Simulation summary

Compound; Space group; Case; Functional; Remark; Work function [eV]
tetragonal Mg2Si; P4/nmm; (100) slab, slab thickness = 4.1 Å; r2SCAN+rVV10; -; 3.1
tetragonal YRh2Zn4; P4_2/mnm; (100) slab, slab thickness = 7.4 Å; BEEF-vdW; -; 4.2
tetragonal CuInSn; P4_2/mmc; (101) slab, slab thickness = 3.6 Å; r2SCAN meta-GGA; -; 4.2
monoclinic MgIrO4; P2_1/c; (001) slab, slab thickness = 10.0 Å; r2SCAN meta-GGA; -; 5.9
tetragonal HfVGe; P4/nmm; (001) slab, slab thickness = 14.4 Å; WC; -; 3.0
orthorhombic ordered Zr0.5Ti1.5N; Amm2; (010) slab, slab thickness = 3.5 Å; HSE06 hybrid DFT; -; 3.8
tetragonal Ta4Co5; I4/mmm; (100) slab, slab thickness = 12.0 Å; DFT (PBEsol); -; 4.1
PdNiSn; P-62m; (10-10) surface, 6.1 Å film; DFT (PBEsol); -; 4.7
Ni2CuIn2; P3m1; (11-20) surface, 4.2 Å film; r2SCAN+rVV10; -; 4.5
tetragonal La3ZnIn2; P4/mmm; (110) slab, slab thickness = 10.6 Å; HSE06 hybrid DFT; -; 3.0
tetragonal CaZnGa3; I-4m2; (100) slab, slab thickness = 8.3 Å; r2SCAN meta-GGA; -; 3.9
rhombohedral BaSrPtGe; R3m; (11-20) slab, slab thickness = 11.0 Å; HSE12s; -; 2.8
monoclinic ordered HfSe1.2Te0.8; Cm; nanosheet, 1L nanosheet; DFT-LDA; -; 5.2
Pd4AuZn5; P4/mmm; (110) surface, 6.1 Å film; r2SCAN+rVV10+SOC; -; 4.6
monoclinic Ca3PdCu; P2_1/m; (010) slab, slab thickness = 6.3 Å; HSE06 hybrid DFT; -; 2.7
monoclinic InSbTe4; C2/m; (010) slab, slab thickness = 8.6 Å; DFT-LDA; -; 5.0
monoclinic Mn2Zn5; C2/c; (110) slab, slab thickness = 8.6 Å; DFT (PBEsol); not the ground state; 4.3
ZrNi2Ga; -; (110)-oriented film, about 8 Å thick, with germanium in place of the outermost gallium; HSE06 hybrid DFT; -; 3.7
tetragonal ordered YGa0.2Al0.8; P4/mmm; (101) slab, slab thickness = 10.5 Å; HISS; -; 3.4
orthorhombic Ti2RuNiGe2; Pmn2_1; (100) slab, slab thickness = 5.7 Å; r2SCAN meta-GGA; doubtful: the cells may differ in a second way, such as a distortion that only some of them made, so their differences needn't come from the stated change; 4.5
cubic Ti4GaS8; F-43m; (001) slab, slab thickness = 4.9 Å; r2SCAN meta-GGA; -; 4.7
orthorhombic La3NiSi3; Imm2; (010) slab, slab thickness = 8.7 Å; EV93; -; 2.8
tetragonal Cu2PSe4; I-42m; (101) slab, slab thickness = 9.7 Å; MS-B86bl; -; 5.3
trigonal Fe5Ge; P-3m1; (11-20) slab, slab thickness = 4.0 Å; r2SCAN meta-GGA; -; 4.5